{"compound": "4H-SiC", "system": "Ag_{Si}, 4H polytype, charge -2, spin 1/2, on the hexagonal site of Si, about C1 symmetry, nucleus: C with 3 Si at 1.81 to 1.84 Å and 1 Ag at 2.15 Å, with the most spin", "method": "r²SCAN on HSE06 geometries", "local spin population from Voronoi analysis [electrons]": 0.299}
{"compound": "monoclinic HfO2", "space_group": "P21/c", "system": "Sc on Hf's site next to Ta on Hf's site, charge +1, spin 1/2, about C1 symmetry, nucleus: Hf with 7 O at 2.04 to 2.24 Å, 2.24 Å from the atom with the most spin", "method": "HSE06 hybrid DFT", "local spin population from Voronoi analysis [electrons]": -0.011, "p contribution to the site's PAW-sphere spin magnetisation [electrons]": -0.001, "Nd↑ − Nd↓ in the atom's PAW sphere [electrons]": -0.011}